DFT results

Compound & Symmetry & Method & Result \\
\hline
BaUO$_2$(PO$_4$)F & P2$_1$/c, monoclinic & r2SCAN & energy above hull 0.0 meV/atom; cohesive energy 6.12 eV/atom; density 5.72 g/cm³; formation energy with spin-orbit coupling -3.244 eV/atom \\
MnOs2O8 & P-1 & r2SCAN+rVV10 & electron mass (at 10° from [01−1]) 0.61 m_e; electron mass (at 11° from [011]) 1.5 m_e; electron mass (at 3° from a) 17 m_e \\
Ni6IrZn & P4/mmm & r2SCAN & mean Bader basin volume (Ni) 10.7 Å³; mean Bader basin volume (Ir) 15.9 Å³; mean Bader basin volume (Zn) 10.7 Å³ \\
YAlGe$_2$ (yttrium aluminum germanide) & I4/mmm, tetragonal & r2SCAN & reflectance (450 nm) 52 %; reflectance (550 nm) 53 %; reflectance (633 nm) 50 %; reflectance (650 nm) 49 % \\
orthorhombic YMn2CP & Cmcm & r2SCAN + SOC & magnetic anisotropy constant 0.32 MJ/m³; magnetic anisotropy energy 0.070 meV per magnetic atom \\
K$_3$ScTa$_2$O$_8$ (potassium scandium tantalum oxide) & P-3m1, trigonal & r2SCAN & nearest neighbours (Ta–O) 1.80 Å; nearest neighbours (Sc–O) 2.12 Å; nearest neighbours (K–O) 2.48 Å \\
CaAl$_3$AmO$_7$ (calcium aluminum americium oxide) & P2$_1$, monoclinic & HSE06 & calculated band gap 3.42 eV \\
intermetallic Ta$_5$Nb$_2$W$_5$ & C2/m, monoclinic & r2SCAN & absorption of a small sphere in water (400 to 700 nm) 12 μm²/μm³; absorption of a small sphere in water (700 to 1350 nm) 5.1 μm²/μm³ \\